Calculated properties

We ran rev-vdW-DF2//r2SCAN+rVV10 on hexafluoroacetylacetone (enol) adsorbed on hydroxylated monoclinic HfO2(-111), with 2.3 terminal OH, 2.3 bridging OH and 2.3 H2O per nm² (coverage 0.76 per nm², reacted: split into C5HO2F6 (on Hf) and H (on O), 1 O-H bond opened) (remark: not checked against measurements; other products may be lower) and found that its energy of reactive adsorption from the gas phase, negative for exothermic adsorption is -1.30 eV.

We ran ωB97M-V//r2SCAN+rVV10 on SiH3(NiPr2) on clean GaN(10-10) (coverage 1.01 per nm², reacted: split into SiC6H16N (on Ga and N) and H (on Ga), 1 Si-H bond opened) (remark: not checked against measurements; other products may be lower) and found that its energy of reactive adsorption from the gas phase, negative for exothermic adsorption is -3.50 eV.

When atomic N adsorbed on Ge(110), with one H on each top Ge atom (coverage 0.74 per nm², reacted: NH2 (with H2 from the surface, on Ge)) is calculated with r2SCAN+rVV10 (remark: not checked against measurements; other products may be lower), the energy of reactive adsorption from the gas phase, negative for exothermic adsorption is -4.78 eV.

We ran ωB97M-V//r2SCAN+rVV10 on Ta(NMe2)5 adsorbed on bare β-Si3N4(0001) (coverage 0.67 per nm², reacted: split into TaC8H23N4 (on N and Si), H (on N) and C2H6N (on Si), 1 Ta-N and 1 C-H bonds opened) (remark: not checked against measurements; the surface is metastable, as it has a lower form; other products may be lower) and found that its energy of reactive adsorption from the gas phase, negative for exothermic adsorption is -6.17 eV.

We ran RPBE-D3//r2SCAN+rVV10 on EtSH adsorbed on α-cristobalite SiO2(101) with 4.9 OCH3 per nm² (coverage 0.61 per nm², reacted: split into C3H8S (with CH3 from the surface, unbound) and H (on O), 1 S-H bond opened) (remark: not checked against measurements; other products may be lower) and found that its energy of reactive adsorption from the gas phase, negative for exothermic adsorption is -1.08 eV.

When the CF2/amorphous Al2O3 adsorption system with a bare substrate (coverage 0.90 per nm², reacted: split into CF (on Al and O) and F (on Al), 1 C-F bond opened) is calculated with HSE06-D3//r2SCAN+rVV10 (remark: not checked against measurements; one small patch, and a learned potential made the glass; other products may be lower), the energy of reactive adsorption from the gas phase, negative for exothermic adsorption is -3.57 eV.